a regular Si-Si bond with added OH near the interface of Si4O5N2 on Si(001) (1.0 Å into the Si from interface 1) was studied in HSE06 (remark: one site in one model; a lower structure may be missing; not checked against measurements), where its passivation energy with atoms taken from or released to O<sub>2</sub> and H<sub>2</sub> molecules, E<sub>F</sub> at mid-gap of Si (negative exothermic) equals -3.45 eV and its energy change on passivation by H<sub>2</sub>O, giving off 1/2 H<sub>2</sub>, with the Fermi level at the centre of the silicon band gap (negative if energy is released) equals -0.83 eV.

an As dangling bond (backed by two Ga) with added OH near the interface of Al2O3 on As-terminated GaAs(001) (distance from interface 1 0.7 Å, within GaAs, upper (001) face ending in As and adjoining Al<sub>2</sub>O<sub>3</sub>) was studied in HISS (remark: one site in one model; the site was built around H, so may be tight; a lower structure may be missing; the passivant doesn't stay bonded at the defect; the defect moves or rebonds away from this site; not checked against measurements), where its passivation reaction energy (negative = exothermic) with O<sub>2</sub> and H<sub>2</sub> molecules as reservoirs, E<sub>F</sub> at mid-gap of GaAs equals -3.80 eV and its energy of passivation by H<sub>2</sub>O with release of 1/2 H<sub>2</sub> (exothermic if negative), Fermi level at mid-gap of GaAs equals -1.04 eV.